Calculated properties

## Bi4PbS7 (P-3m1)
r2SCAN+rVV10 results
formation energy: -0.46 eV/atom

## TaSi2N4 (P-6m2)
r²SCAN results
remark: the magnetic order is undecided
magnetic moment: 0.12 μB/atom

## Tc2Ta5Y15Ce2O42 (P1)
r²SCAN results
density: 6.43 g/cm³
energy above competing phases: 29 meV/atom
cohesive energy: 7.18 eV/atom
states at Fermi level: 0.17 per eV per atom

## Cu3LaS3 (R-3), (10-11) surface
r2SCAN+rVV10 results
surface energy: 0.66 J/m2